First-principles data

| formula | system | theory | remark | gas-phase electronic energy term in the Gibbs free energy barrier ΔG‡ at 25 °C [kJ mol⁻¹] | solvation part of ΔG_act (continuum model, T = 25 °C) [kJ mol⁻¹] | ZPE correction to the activation free energy at 25 °C [kJ mol⁻¹] | thermal enthalpy contribution to ΔG‡ at 25 °C [kJ mol⁻¹] | entropic contribution (−TΔS‡) to the Gibbs free energy of activation at 25 °C [kJ mol⁻¹] |
|---|---|---|---|---|---|---|---|---|
| OH⁻ attack on an Al(OH)2(H2O)-AsH2 cluster representing AlAs with Al–As bond rupture in aqueous medium | 1 M etchant, +3 explicit H2O, hydrolytic cleavage | ωB97M-V/SMD//B3LYP-D4 | this method missed its lab check; the metal has fewer neighbors than in many solids, so may react far more easily than its film; the metal may hold too few waters; ωB97M-V's barriers on metals are below measured ones | 58.0 | -29.4 | -6.3 | -1.0 | 0.3 |
| water attack on cluster-modeled SiGe (Ge(SiH3)(OH)2-SiH3) with Ge-Si bond rupture in aqueous solution | 1 further explicit water, in pure water, direct path with no adduct | ωB97M-V/SMD//B3LYP-D4 | this method missed its lab check; ωB97M-V's barriers for Ge and SiGe are far above those from measured etch rates | 138.3 | -8.7 | 0.4 | -1.4 | 37.7 |
| splitting of the silicon–hydrogen bond of Si(SiH3)3–H (a cluster mimicking silicon) by HF dissolved in water | with 4 extra explicit water molecules and 1 M etchant, via an associative route | ωB97M-V/SMD//B3LYP-D4 | this method missed its lab check | 85.2 | -43.6 | -2.5 | 0.6 | 52.7 |
| wet-etch step in which liquid water breaks the Si-C bond of SiF3-CH2Si(OH)3 (cluster model for SiC or SiCO) | 3 additional explicit water molecules, pure water, associative mechanism | ωB97M-V/SMD//B3LYP-D4 | this method missed its lab check | 146.0 | -38.9 | -0.6 | -2.0 | 50.2 |
| splitting of Si(CH3)F2–OSiH3 (a cluster mimicking low-k organosilica) at the Si–O bond by HF2⁻ under aqueous conditions | with 3 extra explicit water molecules and 1 M etchant, via an associative route | ωB97M-V/SMD//B3LYP-D4 | this method missed its lab check; the vibrations don't confirm a saddle | -64.6 | 50.2 | 10.7 | 0.8 | 52.0 |
| water attack on Si(OH)3-OH with Si–O bond rupture under aqueous conditions | 1 extra explicit H2O, pure water with no added etchant, stepwise via adduct | ωB97M-V/SMD//B3LYP-D4 | this method missed its lab check | 39.6 | 19.4 | 5.8 | -6.7 | 48.3 |
| HF2⁻ attack on a SiF3-OSiH3 cluster representing SiO2 with Si–O bond rupture in aqueous medium | no extra explicit waters, [etchant] = 1 mol/L, by an associative mechanism | ωB97M-V/SMD//B3LYP-D4 | this method missed its lab check; with so few waters the barrier may be far off | 91.6 | -24.6 | -9.9 | -1.9 | 5.4 |
| the aqueous oxidation of the Ge-Ge bond of Ge(OGeH3)2(GeH3)-GeH3 (a cluster model of germanium under its native oxide) by peracetic acid | 3 further explicit waters, etchant at 1 mol/L, multistep oxidation | ωB97M-V/SMD//B3LYP-D4 | this method missed its lab check; probably too high, as this functional overestimates saddles with a long O-O bond; ωB97M-V's barriers for Ge and SiGe are far above those from measured etch rates | 33.8 | 4.9 | 0.4 | 1.7 | 56.7 |
| the aqueous cleavage of the Si-H bond of Si(OSiH3)(SiH3)2-H (a cluster model of silicon's native oxide) by water (helped by NH3) | 3 further explicit waters, etchant at 1 mol/L, associative path | ωB97M-V/SMD//B3LYP-D4 | this method missed its lab check | 27.2 | -17.2 | -1.1 | -2.8 | 61.4 |
| H2O2/HCl oxidation of the Ge-Ge bond in GeH(GeH3)2-GeH3, a cluster model of germanium, in water | 3 extra explicit H2O, preassociated etchant at 1 mol/L, concerted oxidation | ωB97M-V/SMD//B3LYP-D4 | this method missed its lab check; probably too high, as this functional overestimates saddles with a long O-O bond; ωB97M-V's barriers for Ge and SiGe are far above those from measured etch rates | 86.4 | 13.3 | -1.9 | 2.5 | 50.6 |
| reaction of Si(OH)3-OH with HF in water that breaks the Si-O bond | with 6 extra explicit water molecules and 1 M etchant, via an associative route | ωB97M-V/SMD//B3LYP-D4 | this method missed its lab check | -53.1 | 33.2 | 19.4 | -5.2 | 63.5 |
| Si–Si bond cleavage by water in the Si cluster model Si(OH)3-SiH(SiH3)2 in the aqueous phase | 3 additional explicit water molecules, pure water, associative mechanism | ωB97M-V/SMD//B3LYP-D4 | this method missed its lab check | 26.6 | -1.1 | 10.7 | -5.1 | 54.5 |
| breaking of the silicon-silicon bond in Si(SiH3)F2-SiH3 (a molecular model of silicon) by the OH⁻ ion in water | no extra explicit waters, [etchant] = 1 mol/L, by an associative mechanism | ωB97M-V/SMD//B3LYP-D4 | this method missed its lab check; with so few waters the barrier may be far off | 22.3 | 16.6 | -4.5 | -1.1 | 0.8 |
| Sn-O bond-breaking step in wet etching of a tin-oxo resist by aqueous HBr (cluster model Sn(CH3)(OH)2-OSn(OH)2CH3) | pathway with the new ligand coordinating to the metal first, 3 additional explicit waters, preformed etchant complex at 1 mol/L | ωB97M-V/SMD//B3LYP-D4 | this method missed its lab check; the metal has fewer neighbors than in many solids, so may react far more easily than its film; the metal may hold too few waters; ωB97M-V's barriers on metals are below measured ones; forms with a further bridge, which can be much lower, were left out | 49.8 | -28.9 | -2.8 | -2.3 | 6.0 |
| the aqueous cleavage of the Si-Si bond of SiH2-SiH2 in the ring SiH2(SiH2)4 (a cluster model of amorphous silicon) by water | 3 further explicit waters, in pure water, direct path with no adduct | ωB97M-V/SMD//B3LYP-D4 | this method missed its lab check | 134.7 | -59.7 | -4.6 | -1.1 | 46.9 |
| aqueous cleavage of the Si-N bond of Si(OPO(OH)2)(OH)2-NHSiH3 (a cluster model of nitride in phosphoric acid) by two HF | 3 more waters included explicitly, 1 mol dm⁻³ etchant with its components already associated, proceeds associatively | ωB97M-V/SMD//B3LYP-D4 | this method missed its lab check; ωB97M-V's Si-N barriers are far below those from measured etch rates | 10.8 | 9.5 | 5.3 | -2.3 | 6.1 |
| wet-etch step in which liquid water breaks the Si-H bond of the silicon model cluster SiH(SiH3)(OH)-H | 3 additional explicit water molecules, pure water, associative mechanism | ωB97M-V/SMD//B3LYP-D4 | this method missed its lab check | 54.0 | 7.5 | -0.8 | -4.2 | 49.0 |
| peroxyacetic acid/HF oxidation of the Ge-H bond in the SiGe cluster model GeH2(SiH3)-H, in water | 3 extra explicit H2O, preassociated etchant at 1 mol/L, concerted oxidation | ωB97M-V/SMD//B3LYP-D4 | this method missed its lab check; B3LYP-D4 and ωB97M-V disagree, so the saddle may be misplaced; probably too high, as this functional overestimates saddles with a long O-O bond; ωB97M-V's barriers for Ge and SiGe are far above those from measured etch rates | 93.6 | 2.0 | -6.8 | 3.7 | 38.2 |
| H3O⁺-assisted aqueous hydrolysis of the Ge-O bond in the Ge silicate cluster GeF3-OSi(OH)3 | with 3 extra explicit water molecules and 1 M etchant, via an associative route | ωB97M-V/SMD//B3LYP-D4 | this method missed its lab check | -6.5 | -27.3 | 7.7 | -5.4 | 67.2 |
| aqueous oxidation of the Si-Si bond of Si(NH2)3-SiH3 (a cluster model of silicon-rich nitride) by H2O2 | multistep oxidation in 1 M etchant with 3 extra explicit solvent waters | ωB97M-V/SMD//B3LYP-D4 | this method missed its lab check | -33.0 | 16.9 | 10.3 | -1.8 | 55.8 |
| Si–Si bond cleavage by water in the Si cluster model SiH(SiH3)2-SiH3 in the aqueous phase | 1 further explicit water, in pure water, direct path with no adduct | ωB97M-V/SMD//B3LYP-D4 | this method missed its lab check; a structure keeps a stray imaginary mode | 159.7 | -35.1 | 0.9 | -2.3 | 39.8 |
| wet-etch cleavage of the Si-C bond of SiF3-C2H5 by OH⁻ in water (cluster stand-in for an as-deposited or plasma-exposed low-k film) | with 3 extra explicit water molecules and 1 M etchant, via an associative route | ωB97M-V/SMD//B3LYP-D4 | this method missed its lab check | 154.2 | -11.8 | -9.2 | -5.0 | 12.9 |
| the aqueous cleavage of the Ta-O bond of TaO(OH)2-OTaO(OH)2 (a cluster model of Ta2O5) by F⁻ | 1 further explicit water, etchant at 1 mol/L, a path on which the metal first binds the new group | ωB97M-V/SMD//B3LYP-D4 | this method missed its lab check; the metal has fewer neighbors than in many solids, so may react far more easily than its film; the metal may hold too few waters; with so few waters the barrier may be far off; ωB97M-V's barriers on metals are below measured ones; forms with a further bridge, which can be much lower, were left out | 74.1 | -25.4 | -3.0 | -1.9 | 3.2 |
| NH3-assisted hydrolysis of the Si-H bond in SiH(GeH3)2-H, a SiGe cluster model, in water | with 3 extra explicit water molecules and 1 M etchant, via an associative route | ωB97M-V/SMD//B3LYP-D4 | this method missed its lab check; rough, as its top isn't a saddle | 75.8 | -19.1 | -5.3 | -0.1 | 51.5 |